Calculated properties

Task: estimate the r2SCAN+rVV10 result for Cu2BeSnTe4 (I-4) (at 300 K).
Answer: lattice thermal conductivity (a) 9.8 W/(m K), lattice thermal conductivity (b) 9.8 W/(m K) and lattice thermal conductivity (c) 8.3 W/(m K)